Calculated properties

tetragonal Ga$_2$Li$_2$MgPd$_2$Zn in P$\bar{4}$m2, No. 115
functional: DFT-r2SCAN
real part ε$_1$ of the complex permittivity for 633 nm light: -11
imaginary relative permittivity (2nk) at 633 nm: 3.8

hexagonal Co$_3$HfSi$_2$ in P6/mmm, No. 191
functional: DFT-r2SCAN
real part ε$_1$ of the complex permittivity for 633 nm light: 5.1
imaginary relative permittivity (2nk) at 633 nm: 18

cubic Ir$_6$La$_{12}$Sn in Im$\bar{3}$, No. 204
functional: DFT-r2SCAN
real part ε$_1$ of the complex permittivity for 633 nm light: -2.6
imaginary relative permittivity (2nk) at 633 nm: 18

Sr6RhPd in C2/m, monoclinic
functional: r2SCAN+rVV10
real part ε$_1$ of the complex permittivity for 633 nm light: -6.0
imaginary relative permittivity (2nk) at 633 nm: 9.0

cubic perovskite BaO$_3$Ru in Pm$\bar{3}$m, No. 221
functional: DFT-r2SCAN
real part ε$_1$ of the complex permittivity for 633 nm light: 2.7
imaginary relative permittivity (2nk) at 633 nm: 1.4

trigonal Ba$_3$O$_9$Sb$_2$Y in P$\bar{3}$m1, No. 164
functional: DFT-r2SCAN
real part ε$_1$ of the complex permittivity for 633 nm light: 4.1
imaginary relative permittivity (2nk) at 633 nm: 1.1

tetragonal GeRhZn in I4/mmm, No. 139
functional: DFT-r2SCAN
real part ε$_1$ of the complex permittivity for 633 nm light: 10
imaginary relative permittivity (2nk) at 633 nm: 21

tetragonal MgPd$_7$Se$_2$ in I4/mmm, No. 139
functional: DFT-r2SCAN
real part ε$_1$ of the complex permittivity for 633 nm light: -6.4
imaginary relative permittivity (2nk) at 633 nm: 23